DFT results

Ti4N4Cl3Br (Fmm2), freestanding sheet, layer count 1 by r2SCAN+D3(BJ) -> calculated smallest direct gap 0.898 eV
MoNi, thin (101)-oriented layer, ≈11-Å-thick layer, film plane {111} in the underlying cubic frame, outermost Ni exchanged for Ag by DFT (LDA) -> density of states within about 0.2 eV of the Fermi level 1.116 states/eV per atom
(11-20)-oriented wurtzite zinc telluride surface (P63mc), thickness t = 8.6 Å by AM05 -> electron affinity 3.2 eV [lab value: ZnTe (zincblende, F-43m): electron affinity = 3.53 eV (300 K)]
(1 0 0)-oriented ordered In0.4Al0.6As surface (Imm2), thickness t = 6.2 Å by DFT (PBEsol) -> ionization potential 5.2 eV